Calculated properties

Q: What does LDA give for Cs<sub>2</sub>TlIrCl<sub>6</sub> (space group Fm-3m, cubic)?
A: The heat of formation is -1.43 eV atom⁻¹.

Task: estimate the WC result for SrCl<sub>4</sub> (space group P-1, triclinic) (remark: doubtful: it includes the strain energy of another functional's geometry).
Answer: heat of formation -1.53 eV atom⁻¹